Simulation summary

r2SCAN+rVV10 run on Li3NdPm2Te6 in C2/m finished: atomic volume = 29.9 Å³ per atom
r2SCAN run on TlSr₄Al₂O₉ in I4/mmm, No. 139 finished: thallium 6s occupation number per atom = 0.9, normalized first moment of the occupied Tl 6s projected density of states about EF = -5.05 eV, thallium 6p occupation number per atom = 0.8, normalized first moment of the occupied Tl 6p projected density of states about EF = -2.40 eV, aluminum 3p occupation number per atom = 0.7, normalized first moment of the occupied Al 3p projected density of states about EF = -3.60 eV
r2SCAN run on La2Pd4GaAl3 in P-4m2 finished: abs(CQ) for Ga = 2.90 MHz, maximum gallium nuclear quadrupole resonance (NQR) frequency = 1.45 MHz
r2SCAN+rVV10 run on C₁₂H₁₂EuNaO₁₂ in C222₁, No. 20 finished: principal component of the electric field gradient at the sodium site = -0.69 ×10²¹ V/m², electric field gradient asymmetry η at the sodium nucleus = 0.06, abs(CQ) for Na = 1.74 MHz, maximum sodium nuclear quadrupole resonance (NQR) frequency = 0.869 MHz
r2SCAN run on TiCr₅P₃ in P2₁/m, No. 11 finished: largest spin magnetic moment in an atom-centered sphere = 2.53 μB
r2SCAN run on Ti₅VAu₂ in P4̄m2, No. 115 finished: principal component of the electric field gradient at the vanadium site = 3.23 ×10²¹ V/m², electric field gradient asymmetry η at the vanadium nucleus = 0.04, abs(CQ) for V = 4.06 MHz, maximum vanadium nuclear quadrupole resonance (NQR) frequency = 0.870 MHz
r2SCAN+rVV10 run on Rb₂LiVSe₄ in Fddd, No. 70 finished: atomic volume = 30.0 Å³ per atom
r2SCAN run on NpCuAsH in P4/nmm finished: Fermi-level DOS including spin-orbit effects = 0.11 per eV per atom
r2SCAN+rVV10 shifted to the HSE06 gap run on C₁₅H₁₃Cl₂NO₂ in P1̄, No. 2 finished: long-wavelength refractive index = 1.80, ε∞ = 3.25, refractive index n (λ = 589 nm) = 1.85, Δn (long-wavelength limit) = 0.257, optical anisotropy Δn (589 nm) = 0.295, Abbe number Vd = 21
HSE06 run on FeTa₂F₁₂ in P1̄, No. 2 finished: size of the largest magnetic moment inside any iron atomic sphere = 3.47 μB
r2SCAN+rVV10 run on Ca₂(CN₂)I₂ in C2/m, No. 12 finished: first-neighbor distance r(C–N) = 1.23 Å, first-neighbor distance r(Ca–N) = 2.43 Å, first-neighbor distance r(Ca–I) = 3.15 Å
r2SCAN run on Sr3Sm2UN6 in C2/m finished: mh at 12° to [100] = 2.5 m_e, hole mass along the b-axis = 4.3 m_e, hole effective mass mh* at 12° from the (001) normal = 5.5 m_e
r2SCAN run on Ni₁₂Pd₂Si₇ in P6̄, No. 174 finished: ħω_p = 4.06 eV, rms electron group velocity at EF = 4.66 ×10⁵ m/s, ρ0 × λ = 14.3 ×10⁻¹⁶ Ω m², smallest principal plasma frequency = 3.57 eV, plasma frequency along the direction where it is highest = 4.89 eV, resistivity × MFP along the best axis = 9.13 ×10⁻¹⁶ Ω m²
r2SCAN+rVV10 run on La₄SbTe₇ in P4̄m2, No. 115, 121Sb Mössbauer effect finished: Sb isomer shift δ (vs. InSb) = -1.99 mm/s, Sb quadrupole coupling constant = 20.12 mm/s, principal component of the electric field gradient at the antimony site = -45.9 ×10²¹ V/m², electric field gradient asymmetry η at the antimony nucleus = 0.00
r2SCAN run on Ca₃Ag₅Ga₆ in Immm, No. 71 finished: first-neighbor distance r(Ag–Ga) = 2.65 Å, first-neighbor distance r(Ca–Ag) = 3.13 Å, first-neighbor distance r(Ca–Ga) = 3.16 Å
r2SCAN+rVV10 run on C₁₇H₁₂ClN₃O₅ in P1̄, No. 2 finished: nitrogen 2p occupation number per atom = 3.0, normalized first moment of the occupied N 2p projected density of states about the VBM = -5.54 eV, chlorine 3p occupation number per atom = 5.1, normalized first moment of the occupied Cl 3p projected density of states about the VBM = -3.07 eV
r2SCAN+U+rVV10 run on NH₄CuPO₄·H₂O in P2₁/c, No. 14 finished: abs(CQ) for Cu = 82.5 MHz, maximum copper nuclear quadrupole resonance (NQR) frequency = 41.7 MHz, principal component of the electric field gradient at the phosphorus site = -1.36 ×10²¹ V/m², electric field gradient asymmetry η at the phosphorus nucleus = 0.81
r2SCAN+rVV10 run on KOsONBr5 in P-1 finished: E_above_hull = 34 meV/atom, cohesion energy = 3.43 eV atom⁻¹, volumetric mass density = 4.22 g/cm^3, spin-orbit-corrected formation energy per atom = -0.693 eV atom⁻¹
r2SCAN run on Zr₄NbFe₅ in P4/mmm, No. 123 finished: atomic volume = 15.8 Å³ per atom
r2SCAN+rVV10 run on AgCrO₄ in C2/m, No. 12 finished: splitting between the top valence band and the next same-spin band = 0.00 eV
r2SCAN run on Ba4ZnSi3 in Pmm2 finished: perceptual lightness L* = 68, redness (a*) = 2, b* (CIELAB color) = -3, colour coordinate C* (CIELAB) = 4
r2SCAN run on Hf₂Cu₃Au in P4mm, No. 99 finished: avg. Bader charge (Hf) = 1.52 e, avg. Bader charge (Cu) = -0.61 e, avg. Bader charge (Au) = -1.21 e
r2SCAN run on MgPt₂AuO₆ in Cmmm, No. 65 finished: volume-normalized absorption cross section of a small nanosphere in water (400–700 nm) = 4.3 μm²/μm³, volume-normalized absorption cross section of a small nanosphere in water (700–1350 nm) = 5.1 μm²/μm³
r2SCAN run on Fe₃Ni₂Pt₄ in C2/m, No. 12 finished: avg. Bader charge (Fe) = 0.78 e, avg. Bader charge (Ni) = 0.22 e, avg. Bader charge (Pt) = -0.69 e
r2SCAN run on Rb₂LiLuF₆ in Fm3̄m, No. 225 finished: avg. Bader charge (Rb) = 0.90 e, avg. Bader charge (Li) = 0.93 e, avg. Bader charge (Lu) = 2.31 e, avg. Bader charge (F) = -0.84 e
HSE06 run on SrBe₂H₆ in C2/m, No. 12 finished: calculated direct band gap = 4.85 eV, calculated fundamental gap including spin–orbit effects = 4.17 eV
r2SCAN run on Mn4FeC2 in C2 finished: atomic volume = 10.2 Å³ per atom
r2SCAN+U run on YCu3Ni4O12 in Im-3 finished: yttrium 4d occupation number per atom = 1.1, normalized first moment of the occupied Y 4d projected density of states about EF = -3.58 eV, copper 3d occupation number per atom = 9.1, normalized first moment of the occupied Cu 3d projected density of states about EF = -4.25 eV, nickel 3d occupation number per atom = 8.0, normalized first moment of the occupied Ni 3d projected density of states about EF = -3.80 eV
HSE06 run on CuMgO2 in Cmmm finished: size of the largest magnetic moment inside any copper atomic sphere = 0.40 μB
r2SCAN run on Sc₄NiRu₂In in R3̄m, No. 166 finished: abs(CQ) for Ru = 11.1 MHz, maximum ruthenium nuclear quadrupole resonance (NQR) frequency = 3.34 MHz, principal component of the electric field gradient at the indium site = -1.81 ×10²¹ V/m², electric field gradient asymmetry η at the indium nucleus = 0.00, abs(CQ) for In = 33.8 MHz, maximum indium nuclear quadrupole resonance (NQR) frequency = 5.64 MHz
r2SCAN+rVV10 run on BaCd₂SbAs in P3m1, No. 156 finished: position of the reflectivity dip = 490 nm, R_min at the reflectivity dip = 40 %
r2SCAN run on Ce₂Pd₂Cd in P4/mbm, No. 127 finished: cadmium 4d occupation number per atom = 9.9, normalized first moment of the occupied Cd 4d projected density of states about EF = -8.82 eV